{"formula": "SrCa2CrO5", "sg": "I4/mcm", "xc": "PBE", "calculated VBM–CBM gap [eV]": 0.90}